Hf4CoP (P4/mcc) | PET-OMat-S (machine-learned potential) | E_f -0.61 eV/atom
Si₂S₃Se (#1), chemically ordered, P1 | PET-OMat-S (machine-learned potential) (remark: doubtful: it includes the strain energy of another functional's geometry) | E_f -0.61 eV/atom
barium bismuth bromide Ba₂BiBr (#166) | rSCAN | E_f -1.72 eV/atom
HfCuGa2 (Cmcm) | BEEF-vdW | E_f -0.28 eV/atom
zinc silicide Zn₈Si (#139) | MS-B86bl (remark: doubtful: it includes the strain energy of another functional's geometry) | E_f 0.11 eV/atom
rocksalt ZnS (#225) | HSE | E_f -0.62 eV/atom; vs experimental value: ZnS (zincblende, F-43m): formation enthalpy -206 kJ/mol, or -1.068 eV/atom (298.15 K)
intermetallic LaPtPdIn₂ (#129) | r²SCAN (remark: doubtful: it includes the strain energy of another functional's geometry) | E_f -0.83 eV/atom
In4GaSb2As3 (Cm) | GGA-PBEsol | E_f -0.15 eV/atom
intermetallic La₄AgPdSn₈ (#8) | r²SCAN | E_f -0.73 eV/atom
CsCoS2 (Immm) | r²SCAN | E_f -0.87 eV/atom
FeZn13 (C2/m) | HSE | E_f 0.08 eV/atom
Sr₂BiSbO₂Te₃ (#8) | r²SCAN | E_f -1.53 eV/atom
NaCu₂InTiSe₄ (#111) | GGA-PBEsol | E_f -0.61 eV/atom
lanthanum palladium aluminum silicide La₂Pd₄Al₃Si (#115) | SevenNet-0 (machine-learned potential) | E_f -0.88 eV/atom
CdGa2GeAs4 (I-42m) | r2SCAN-L | E_f -0.26 eV/atom
barium strontium copper oxide BaSrCu₃O₅ (#12), C2/m ordered phase, 80% dissimilar pairs | GGA-PBEsol | E_f -1.53 eV/atom
Li2TeCl6 (P-31m), P-31m order with 33% unlike pairs | HSE06+D3(BJ) (remark: doubtful: it includes the strain energy of another functional's geometry) | E_f -0.85 eV/atom
Fe7Ru3PdNi3 (P4mm) | PET-OMat-S (machine-learned potential) | E_f 0.06 eV/atom
K₃AsP₂ (#15) | SCAN (remark: doubtful: it includes the strain energy of another functional's geometry) | E_f -0.42 eV/atom
Hf2Sn3S4Se6 (P3m1) | PET-OMat-S+D3(BJ) (machine-learned potential) | E_f -0.86 eV/atom
Hf₃Mo₂Se₉Te (#156) | rVV10 | E_f -0.83 eV/atom
hafnium zirconium titanium selenide HfZrTiSe₆ (#149) | OFR2 (remark: doubtful: it includes the strain energy of another functional's geometry) | E_f -1.37 eV/atom
zirconium sulfide ZrS₂ (#166) | rev-vdW-DF2 | E_f -1.70 eV/atom; vs experimental value: ZrS2 (P-3m1): formation enthalpy -135.3 kcal/mol (298 K)
potassium gallium bismuth hydride KGaBiH (#156) | GGA-PBEsol | E_f -0.25 eV/atom
titanium tin tantalum selenide TiSnTaSe₆ (#156) | rVV10 | E_f -0.66 eV/atom
intermetallic CeZnCd (#194) | HSE (remark: doubtful: it includes the strain energy of another functional's geometry) | E_f -0.33 eV/atom
intermetallic LuScNi₂Ga₄ (#38) | WC (remark: doubtful: it includes the strain energy of another functional's geometry) | E_f -0.68 eV/atom
strontium rhodium arsenide SrRhAs (#198) | SevenNet-0 (machine-learned potential) | E_f -0.87 eV/atom
intermetallic Ca₂RhPt₃ (#166) | MACE-MPA-0 (machine-learned potential) | E_f -0.84 eV/atom
Mg₂Hg₂SeTe₃ (#160) | r²SCAN | E_f -0.64 eV/atom
intermetallic AgCu₄NiSn₂ (#6) | r2SCAN+rVV10 (remark: doubtful: it includes the strain energy of another functional's geometry) | E_f 0.03 eV/atom
intermetallic V₂Pt₃Zn (#123) | GGA-PBEsol | E_f -0.59 eV/atom